Calculated properties

Ru(acac)3* ⟶ Ru(CH3C(O)CHC(CH2)O)(acac)2* + H* over Ru(0001) at a precoverage of 23.9 B nm⁻² (1.59 nm² cell, acac: acetylacetonate) was studied in rev-vdW-DF2 (remark: this method missed its lab check on clean surfaces' barriers; the surface itself rearranges; the layer rearranges into a lower form than its reference; the search may have missed a lower arrangement of the layer), where its activation energy from the adsorbed reactant equals 1.21 eV, its energy of the activated complex relative to the reactant in the gas phase equals -0.72 eV and its transition-state destabilization relative to the clean surface, both energies referenced to the gas (positive = less stable) equals 2.35 eV.
An N atom (bonded to 3 Ge at 1.82 to 1.92 Å; 3.7 Å from the defect's centre; 0.9 Å into the amorphous GeO2 from the interface) at a Ge dangling bond (backed by three Ge) (charge -1; 0.5 Å into the Ge from the interface) in a stack of (001) germanium with a nitrided GeO2 dielectric was studied in PBEsol ΔSCF on HSE06 geometries (remark: atoms' shifts narrowly missed their lab check; one small model of the interface), where its defect-induced shift in the N 1s binding energy of the same atom equals -0.28 eV, its initial-state part of the defect-induced N 1s BE shift (same atom, with vs. without the defect) equals -0.29 eV and its core-hole screening contribution to the N 1s shift with respect to the same atom in the absence of the defect equals 0.01 eV.
An O atom (bonded to 2 Ga and 1 Zn; 2.79 Å from the defect) at interstitial H (charge +1; as a hydroxyl; nearest metals Ga at 2.5 Å, Ga at 2.5 Å, Ga at 2.8 Å, Zn at 3.1 Å and Zn at 3.3 Å) in amorphous gallium-zinc oxide (5:1 Ga:Zn) was studied in r2SCAN meta-GGA (remark: such values missed their lab check; a learned potential made the glass), where its ¹⁷O C_Q equals 5.41 MHz and its η (EFG) equals 0.49.
Within LAK on r²SCAN geometries, an In atom (with a share of the trapped electrons; neighbours O at 2.15, 2.15, 2.23, 2.25 and 2.33 Å; nearest metal In at 3.07 Å; 2.63 Å from the defect) at interstitial H (charge -1; as a hydroxyl; nearest metals In at 2.6 Å, In at 2.6 Å, Ga at 2.8 Å, Ga at 2.9 Å and In at 2.9 Å) in amorphous indium-gallium oxide (2:1 In:Ga) (remark: such values missed their lab check, which had only other elements; a learned potential made the glass; it may ionize in a larger cell; metals trap two of the electrons, and in HSE06 such forms are almost never as stable as charge +1; includes a lasting rearrangement of the glass) is found to have a nuclear quadrupole interaction constant C_Q(¹¹⁵In) of 146 MHz and a η (EFG) of 0.42.
Within RPBE on rescaled rev-vdW-DF2 geometries, Cl/Ti5Si3(0001) (Si–Ti-terminated surface) (2.1 Cl atoms per nm², energetically preferred site) (remark: the same calculation in rev-vdW-DF2 missed its lab check on pure metals) is found to have a Cl adsorption energy, reference gaseous HCl minus one-half H2, negative = exothermic of -2.27 eV.
Within r²SCAN+rVV10, t-PbZr0.5Ti0.5O3(001) (space group P4mm) between Rh-terminated RhAl(001) electrodes in short circuit (17 cation planes thick, ending in PbO, ordered alloy, CsCl-type RhAl strained to fit the film, abrupt single-domain model, at the interface that the polarization points away from) (remark: not checked against measurements; the electrode is strained by up to 5.2%) is found to have an interface distance d from the film's terminal cations to the electrode's first atomic layer of 2.57 Å, a buckling of the first electrode layer of 0.15 Å, a net charge of the nearer electrode half by Bader partitioning, normalised to interface area of 1.79 e/nm², a mean Bader charge on the outermost oxygen atoms of the film of -1.11 e and a maximum vertical offset Δz of the film's O from its outermost cations (positive toward the electrode) of 0.59 Å.
H at the Σ9 (221)[1-10] symmetric tilt grain boundary in fcc Ir (interstitial, 2.25 solute atoms per nm²) was studied in PBEsol + Landauer transport (remark: the same calculation in r2SCAN missed its lab check on pure metals' clean boundaries; may not be converged), where its solute contribution to the specific grain boundary resistance equals 0.026 fΩ m², its resistance-area product equals 0.636 fΩ m², its mean electron reflection probability equals 55.7 % and its Landauer conductance per unit area equals 0.8755 ×10¹⁵ S/m².
An O atom (bonded to 2 In, 1 Ga and 1 Zn; 3.89 Å from the defect) at an O vacancy (charge 0; the missing O was bonded to 1 In and 2 Zn; nearest metals Zn at 1.9 Å, Zn at 2.0 Å, Ga at 2.7 Å, In at 2.7 Å and Zn at 3.5 Å) in amorphous In-Ga-Zn oxide (In:Ga:Zn = 1:1:2) was studied in HSE06 on r²SCAN geometries (remark: such values missed their lab check; a learned potential made the glass), where its ¹⁷O C_Q equals -1.94 MHz.
Within PBEsol ΔSCF on r²SCAN geometries, an O atom (bonded to 1 Si at 1.69 Å and 3 Hf at 2.22 to 2.46 Å; bonded to the added Si; 4.3 Å into the monoclinic HfO2(010) from the electrode's outer plane) at Si on Hf's site (3.6 Å into the monoclinic HfO2(010) from the electrode's outer plane) in a stack of monoclinic HfO2(010) between TiN(001) electrodes with 3.7 more O per nm² (remark: atoms' shifts narrowly missed their lab check; one small model of the interface; includes a wider rearrangement of the stack) is found to have a defect-induced shift in the O 1s binding energy of the same atom of 0.95 eV, an initial-state part of the defect-induced O 1s BE shift (same atom, with vs. without the defect) of 0.51 eV and a core-hole screening contribution to the O 1s shift with respect to the same atom in the absence of the defect of 0.44 eV.
Within HSE06 hybrid DFT, nitrogen at the oxygen position complexed with an indium vacancy in bixbyite In2O3 (6-fold O-coordinated In site, mean distance 2.19 Å, total magnetic moment 1 μB for q = +3 and 0 μB for q = +2) (remark: it has rearranged away from the named sites; one charge is never the lowest (negative U); the same atoms are lower as another defect; such barriers missed their lab check, and real ones can be far lower) is found to have a classical thermal barrier for electron capture from the 1D configuration-coordinate model, starting charge state +3 of 0.36 eV.
I at a vacancy trap on the Al sublattice of RuAl (No. 221) (I neighbouring 8 Ru and 6 Al, vacancy creation included, I from HI precursor giving off H2, Al removed to its elemental phase) was studied in PBEsol on rescaled r²SCAN geometries (remark: not checked against measurements), where its energy of solution ΔE_sol (ZPE not included) equals 2.83 eV and its heat of solution with the ZPE correction calculated in r2SCAN equals 2.86 eV.
a 6-atom Fe cluster on monolayer h-BN (lowest heaped or upright form) was studied in r²SCAN+rVV10, where its shortest Fe-Fe distance in the cluster equals 2.30 Å, its distance to the nearest surface N atom equals 2.11 Å, its cluster net charge from Bader analysis equals 0.50 e, its m_s of the cluster (Hirshfeld, net) equals 18.1 Bohr magnetons and its adhesion energy of the cluster to the support, without cluster relaxation energy (positive = attractive) equals 1.02 eV.
Within RPBE//rev-vdW-DF2, Si2Cl6(ads) → SiCl2SiCl3(ads) + Cl(ads) on C54 TiSi2(111) (Si termination, CH3CH(CH3)O precoverage 3.7 nm⁻²) (supercell area of 1.36 nm²) (remark: the surface itself rearranges; the barrier may be too low, as DFT didn't follow the whole path; the reactant is unbound in this method, so this means little) is found to have an activation energy from the adsorbed reactant of 1.17 eV.
gaseous Al(OSiH3) (name: (siloxo)aluminium) was studied in binary-encounter-Bethe (BEB) theory on G0W0 levels//ωB97X-D3(BJ) (remark: not checked against measurements), where its ⟨σ_ion v⟩ for Maxwellian electrons at kT_e = 2 eV equals 4.2e-16 m³/s, its ⟨σ_ion v⟩ for Maxwellian electrons at kT_e = 3 eV equals 2.9e-15 m³/s, its ⟨σ_ion v⟩ for Maxwellian electrons at kT_e = 5 eV equals 1.7e-14 m³/s and its ⟨σ_ion v⟩ for Maxwellian electrons at kT_e = 10 eV equals 7.6e-14 m³/s.
Within r²SCAN on HSE06 geometries, boron at the aluminum position complexed with gallium at the aluminum position in wurtzite AlN (charge +1, spin 1/2, about C1 symmetry, nucleus: Al with 4 N at 1.86 to 1.88 Å, 1.88 Å from the atom with the most spin, the higher in isotropic coupling's size of 2 such) (remark: the isotropic part lacks core polarization) is found to have a ²⁷Al Fermi contact coupling A_iso of -29.0 MHz and a ²⁷Al dipolar hyperfine coupling b (A_∥ = a_iso + 2b) of 0.95 MHz.
the abstraction reaction RhH(CO)4 + Cl → Rh(CO)4 + HCl in the gas phase was studied in PBE0-D3(BJ)//ωB97X-D3(BJ) (remark: the same calculation in ωB97M-V missed its lab check on activation energies), where its enthalpy of activation at 298 K (doublet pathway, from separated reactants) equals -72.9 kJ/mol.